First-principles data

r²SCAN gives hexagonal CsRbNi2Cl6 (cesium rubidium nickel chloride) (P-6m2) a ΔE_f of -1.60 eV per atom. PBEsol gives Ga2AlIn3P4As2 (Cm) a bulk modulus B of 70 GPa. PBEsol gives a Sr substitutional on La in tetragonal LaAlTe3 (lanthanum aluminum telluride) (I-4m2) (1 in 5) an energy of substitution of 0.67 eV. LDA predicts that a nanosheet of tetragonal PbSnO2 (lead tin oxide) (P4mm) (2 layers) has a cleavage energy E_cl of 0.60 J/m2. PBE predicts that a (10-10)-oriented film of TaNb2N3 (tantalum niobium nitride) (about 7 Å thick ({11-20} on the underlying hexagonal axes), with As for the outermost N) has a work function Φ of 4.24 eV. PET-MAD-S 1.6 (machine-learned potential) predicts that Hf2NbTa2C5 (Imm2) has a Voigt–Reuss–Hill shear modulus of 158.3 GPa, a Hill-averaged Young's modulus of 390.9 GPa, a max. Γ phonon freq. (computed cell) of 620.7 cm⁻¹, a Poisson's ratio (Hill) of 0.234, a longitudinal wave velocity of the polycrystalline aggregate of 6.051 km s⁻¹ and a polycrystalline transverse sound velocity of 3.564 km s⁻¹. PBEsol predicts that the (10-10) surface plane of wurtzite CuCl (13.3 Å film) has an IP of 5.40 eV. LDA predicts that a nanosheet of trigonal Pt3SSe2Te3 (P3m1) (2 layers) (remark: doubtful) has a work function Φ of 5.30 eV. rev-vdW-DF2 predicts that a sheet of B2CSe (R3m) (1 layer) has a nearest-neighbor distance averaged over all atoms of 1.745 Å, a z_max − z_min of the atomic positions of 2.818 Å and a unit cell dimension a of 2.963 Å. LAK gives tetragonal SrCaScVO6 (I-4) (remark: doubtful: it includes the strain energy of another functional's geometry) an E_mix (ref. Sr2ScVO6 and Ca2ScVO6, both I4/m) of 5.456 meV/atom. PBE predicts that PdPb4 (Ccce) (remark: doubtful: the average over energy may be far from the value at the Fermi level itself, and can even change the other way) has an average DOS within approximately ±0.4 eV of the Fermi level of 0.517 states/eV per atom. LDA predicts that the (100) surface plane of tetragonal SnSi2Ge3 (I-4m2) (4.1 Å film, hydrogen-capped) has a computed VBM–CBM gap of 1.47 eV. PET-OMat-S (machine-learned potential) gives the (010) surface of Cs2ZrPAs (Immm) (8.0 Å film) a γ_surf of 0.27 J/m2. PBE gives a neutral vacant Ga site (next to 4 Sb) in monoclinic Ga2Al3AsSb4 (Cm) (30-atom cell, from the pure elements) (remark: doubtful: it includes the strain energy of another functional's geometry) a formation energy of 1.63 eV. PBEsol predicts that orthorhombic Hf4CN (Cmmm) has a lowest q = 0 optical phonon frequency ν_opt (minus sign if imaginary) of 44.87 cm⁻¹. r²SCAN gives K2TaNbO6 (Imm2) a max. Γ phonon freq. (computed cell) of 914.2 cm⁻¹.